DFT results

According to DFT (r2SCAN), Co substituting for Mn in Rb2NaMnF6 (I4/mmm) (1 in 4) has a lattice constant a of 5.894 Å, a lattice constant c of 8.595 Å, a mean distance from the doped site to its 4 nearest neighbours of 1.938 Å and a change in volume per atom of -0.564 %.
At the MS1 level, the (010) Pt2B surface (#70) (4.3 Å thick film) shows a work function of 5.65 eV.
At the DFT (PBEsol) level, the (001) Ni2Pt surface (#141) (5.5 Å thick film) shows a work function of 5.38 eV.
According to r2SCAN+D3(BJ), a Cl-for-S substitution (Cl_S) (site 1 of 3) in wurtzite-stannite ZnCu2GeS4 (#31) (substituted fraction x = 1/16) has a net spin moment of the cell of 1 μB and a largest spin moment on one atom of 0.195 μB.
According to rVV10, TcAg2I6 (#148) has a density of states within about 0.4 eV of the Fermi level of 0.872 states/eV per atom.
According to DFT (r2SCAN), the (100) surface of Mn5ZnGa2 (I4/mmm) (9.4 Å film) (remark: doubtful) has a work function of 4.10 eV.
In experiments on TiO2 (anatase, I41/amd), the band gap is 3.2 eV. At the DFT (r2SCAN) level, ramsdellite TiO2 (#62) shows a theoretical band gap of 2.92 eV.
At the DFT (r2SCAN) level, a W-for-Zr substitution (W_Zr) in ordered Hf0.25Zr0.5Ti0.25Si2 (#38) (substituted fraction x = 1/8) shows a lattice constant a of 7.249 Å, a lattice constant b of 3.628 Å, a lattice constant c of 14.42 Å, a mean distance from the doped site to its 10 nearest neighbours of 2.753 Å and a change in volume per atom of -1.186 %.
According to DFT (PBEsol), a Zr-for-Ga substitution (Zr_Ga) in zinc blende GaP (substituted fraction x = 1/16) (remark: doubtful: the moment doesn't fit the electron count, so bands are partly filled on this k-mesh) has a net spin moment of the cell of 0.852 μB and a largest spin moment on one atom of 0.323 μB.
According to DFT (r2SCAN), the (110) Zn8Pd surface (#139) (11.5 Å thick film) has a density of states within about 0.2 eV of the Fermi level of 0.276 states/eV per atom.
According to N12, the (010) surface of Sc2SbBi (Pbcm) (10.8 Å film) (remark: doubtful: it includes the strain energy of another functional's geometry) has a surface energy of 0.80 J/m2.
According to DFT (r2SCAN), a Si-for-N substitution (Si_N) (next to 3 Ga and 1 In) in Ga3InN3As (#8) (substituted fraction x = 1/12) has a lattice constant a of 12.36 Å, a lattice constant b of 3.629 Å, a lattice constant c of 6.096 Å, a mean distance from the doped site to its 4 nearest neighbours of 2.432 Å and a change in volume per atom of 3.631 %.